Relaxed structures from a DFT study of these cases:
- perovskite SrTiO3 with 6 Nd for Sr and 6 Al for Ti in 8 formula units; one quasi-random cell, stress-free
- perovskite NdAlO3; stress-free

They can include metastable forms, forms that only their symmetry keeps from distorting, and reference structures, such as a clean host or a free molecule. Many lattices were held, and may come from another functional. Learned potentials proposed many of the starting structures, and made any amorphous part.

A crystal, started in the perovskite structure (Al3Nd3SrTiO12), loosely relaxed in PBEsol with the lattice free:
{"group": "Cc", "cell": {"a": 10.674, "b": 10.764, "c": 7.538, "beta": 90.04}, "sites": [["Al", "4a", 0.0018, 0.25, 0.2508], ["Al", "4a", 0.0018, 0.25, 0.7507], ["Al", "4a", 0.2509, 0, 0.7507], ["Nd", "4a", 0.2467, 0.2417, 0.5008], ["Nd", "4a", 0.2544, 0.2375, 0.0007], ["Nd", "4a", 0.4951, 0.0022, 0.0008], ["O", "4a", 0.0117, 0.2814, 0.0007], ["O", "4a", 0.1233, 0.3768, 0.2946], ["O", "4a", 0.1243, 0.3758, 0.7066], ["O", "4a", 0.1321, 0.1306, 0.7679], ["O", "4a", 0.133, 0.1314, 0.2338], ["O", "4a", 0.2453, 0.4587, 0.0007], ["O", "4a", 0.2568, 0.0182, 0.5007], ["O", "4a", 0.3728, 0.3696, 0.2882], ["O", "4a", 0.3738, 0.3706, 0.7132], ["O", "4a", 0.3774, 0.124, 0.7716], ["O", "4a", 0.3784, 0.123, 0.2298], ["O", "4a", 0.4912, 0.273, 0.0007], ["Sr", "4a", 0.0078, 0.0012, 0.0006], ["Ti", "4a", 0.2536, 0.5, 0.7507]]}

A crystal, started in the perovskite structure (Al3Nd3SrTiO12), relaxed in PBEsol with the lattice free:
{"group": "Amm2", "cell": {"a": 7.541, "b": 10.679, "c": 10.765}, "sites": [["Al", "4c", 0.2498, 0, 0.7497], ["Al", "8f", 0.2497, 0.2497, 0.4983], ["Nd", "2a", 0, 0, 0.5033], ["Nd", "2b", 0.5, 0, 0.5113], ["Nd", "4d", 0, 0.2443, 0.7498], ["Nd", "4e", 0.5, 0.2392, 0.7491], ["O", "2a", 0, 0, 0.2142], ["O", "2a", 0, 0, 0.7258], ["O", "2b", 0.5, 0, 0.2891], ["O", "2b", 0.5, 0, 0.7627], ["O", "4d", 0, 0.2484, 0.0302], ["O", "4e", 0.5, 0.2363, 0.4682], ["O", "8f", 0.2071, 0.1247, 0.3757], ["O", "8f", 0.2306, 0.1306, 0.8682], ["O", "8f", 0.274, 0.1233, 0.6222], ["O", "8f", 0.2867, 0.131, 0.1274], ["Sr", "2a", 0, 0, 0.9878], ["Sr", "2b", 0.5, 0, 0.993], ["Ti", "4c", 0.2501, 0, 0.2464]]}

A crystal, started in the perovskite structure (Al3Nd3SrTiO12), relaxed in r2SCAN+rVV10 with the lattice free:
{"group": "Amm2", "cell": {"a": 7.546, "b": 10.687, "c": 10.757}, "sites": [["Al", "4c", 0.2499, 0, 0.7499], ["Al", "8f", 0.2496, 0.2499, 0.4983], ["Nd", "2a", 0, 0, 0.5041], ["Nd", "2b", 0.5, 0, 0.5111], ["Nd", "4d", 0, 0.2438, 0.7492], ["Nd", "4e", 0.5, 0.2397, 0.7498], ["O", "2a", 0, 0, 0.2165], ["O", "2a", 0, 0, 0.7284], ["O", "2b", 0.5, 0, 0.2869], ["O", "2b", 0.5, 0, 0.7601], ["O", "4d", 0, 0.248, 0.0273], ["O", "4e", 0.5, 0.2366, 0.471], ["O", "8f", 0.2106, 0.1251, 0.3757], ["O", "8f", 0.2334, 0.1302, 0.8685], ["O", "8f", 0.2705, 0.1234, 0.6224], ["O", "8f", 0.284, 0.131, 0.1268], ["Sr", "2a", 0, 0, 0.9883], ["Sr", "2b", 0.5, 0, 0.9922], ["Ti", "4c", 0.25, 0, 0.2461]]}

A crystal, started in the perovskite structure (Al3Nd3SrTiO12), relaxed in LDA with the lattice free:
{"group": "Amm2", "cell": {"a": 7.476, "b": 10.587, "c": 10.679}, "sites": [["Al", "4c", 0.2498, 0, 0.7499], ["Al", "8f", 0.2497, 0.2499, 0.4983], ["Nd", "2a", 0, 0, 0.5039], ["Nd", "2b", 0.5, 0, 0.5113], ["Nd", "4d", 0, 0.2443, 0.7495], ["Nd", "4e", 0.5, 0.2396, 0.7493], ["O", "2a", 0, 0, 0.2143], ["O", "2a", 0, 0, 0.7271], ["O", "2b", 0.5, 0, 0.2889], ["O", "2b", 0.5, 0, 0.7616], ["O", "4d", 0, 0.2477, 0.0292], ["O", "4e", 0.5, 0.2359, 0.4691], ["O", "8f", 0.2079, 0.1249, 0.3757], ["O", "8f", 0.2318, 0.1305, 0.8684], ["O", "8f", 0.2723, 0.1234, 0.6223], ["O", "8f", 0.2865, 0.131, 0.1271], ["Sr", "2a", 0, 0, 0.9877], ["Sr", "2b", 0.5, 0, 0.9925], ["Ti", "4c", 0.2501, 0, 0.2463]]}
